Computed values

Formula  Symmetry  Case  Functional  Remark  Energy of the pair relative to the two isolated defects [eV]
Zr4Ti7VMo4  I4/mmm  middle pair  r2SCAN+D3(BJ)-ATM+SOC  doubtful: it includes the strain energy of another functional's geometry  0.009